Simulation summary

Compound & Symmetry & System & Method & Remark & Volume [Å³/atom] \\
\hline
cubic perovskite BaSiO3 & - & - & AFQMC & - & 11 \\
LiCuSc2Te4 & I-42m, No. 121 & - & optB88-vdW & - & 32 \\
Li2LuO6Br & R-3, No. 148 & P = 8 GPa & DFT (PBEsol) & - & 10 \\
InGe2 & C2/m, No. 12 & - & HISS & doubtful & 21 \\